DFT results

SiO2 (amorphous, ordinary density, from bond switching), one NO molecule, at one cell's bottleneck, centred 2.48 Å from the nearest atom of the undisturbed glass, closest contact O to O 2.63 Å
functional: r2SCAN+rVV10
remark: the glass is a bond-switching model; the search can miss sites where the gas takes an electron or reacts
length of the hop over the barrier: 3.3 Å
largest net move of an atom of the glass in the hop over the barrier: 0.1 Å
barrier of that single hop from its shallower side (at coarser settings): 0.02 eV
barrier of that single hop from its deeper side (at coarser settings): 0.32 eV

BSG dielectric containing four boron atoms per 15 silicon atoms (represented by Si30B8O72), one H2O molecule, at one cell's bottleneck, in a ring of 8 Si, 2 B and 10 O atoms, centred 2.24 Å from the nearest atom of the undisturbed glass, closest contact H to O 2.07 Å
functional: r2SCAN+rVV10
remark: the glass is a bond-switching model
length of the hop over the barrier: 3.1 Å
largest net move of an atom of the glass in the hop over the barrier: 0.4 Å
barrier of that single hop from its shallower side (at coarser settings): 0.29 eV
barrier of that single hop from its deeper side (at coarser settings): 0.46 eV

amorphous SiOₓ with x = 1.75 (modelled as Si40O70), one triplet O2 molecule, at one cell's bottleneck, in a ring of 8 Si and 8 O atoms, centred 2.3 Å from the nearest atom of the undisturbed glass, closest contact O to O 2.65 Å
functional: r2SCAN+rVV10
remark: the glass is a bond-switching model; the search can miss sites where the gas takes an electron or reacts
length of the hop over the barrier: 5.9 Å
largest net move of an atom of the glass in the hop over the barrier: 0.1 Å
barrier of that single hop from its shallower side (at coarser settings): 0.32 eV
barrier of that single hop from its deeper side (at coarser settings): 0.39 eV

amorphous-phase ZrO2, one triplet O2 molecule, at one cell's bottleneck, in a ring of 4 Zr and 4 O atoms, centred 1.69 Å from the nearest atom of the undisturbed glass, closest contact O to O 2.18 Å
functional: r2SCAN+rVV10
remark: a learned potential made the glass; bonds of the glass change; the search can miss sites where the gas takes an electron or reacts; for the intact gas, which may also react with the glass; the gas is partly an ion, which semilocal DFT favours; some of the gas's spin passes to the glass; a lower path may be missing
length of the hop over the barrier: 5.2 Å
largest net move of an atom of the glass in the hop over the barrier: 0.9 Å
barrier of that single hop from its shallower side (at coarser settings): 1.86 eV
barrier of that single hop from its deeper side (at coarser settings): 2.12 eV

amorphous-phase Hf2Si2O5N2, one Ar atom, at one cell's bottleneck, in a ring of 1 Hf, 5 Si, 4 N and 2 O atoms, centred 2.06 Å from the nearest atom of the undisturbed glass, closest contact Ar to O 2.43 Å
functional: r2SCAN+rVV10
remark: a learned potential made the glass
length of the hop over the barrier: 4.1 Å
largest net move of an atom of the glass in the hop over the barrier: 0.7 Å
barrier of that single hop from its shallower side (at coarser settings): 1.19 eV
barrier of that single hop from its deeper side (at coarser settings): 2.01 eV

amorphous-phase GeO2, one H2O molecule, at one cell's bottleneck, centred 2.01 Å from the nearest atom of the undisturbed glass, closest contact H to O 1.93 Å
functional: r2SCAN+rVV10
remark: a learned potential made the glass; one of the path's saddles is unconfirmed, so the barrier may be too low; a lower path may be missing
length of the hop over the barrier: 0.8 Å
largest net move of an atom of the glass in the hop over the barrier: 0.3 Å
barrier of that single hop from its shallower side (at coarser settings): 0.07 eV
barrier of that single hop from its deeper side (at coarser settings): 0.18 eV

amorphous-phase GeS2, one N2 molecule, at one cell's bottleneck, centred 2.48 Å from the nearest atom of the undisturbed glass, closest contact N to S 2.76 Å
functional: r2SCAN+rVV10
remark: a learned potential made the glass; one of the path's saddles is unconfirmed, so the barrier may be too low
length of the hop over the barrier: 1.6 Å
largest net move of an atom of the glass in the hop over the barrier: 0.8 Å
barrier of that single hop from its shallower side (at coarser settings): 0.01 eV
barrier of that single hop from its deeper side (at coarser settings): 0.11 eV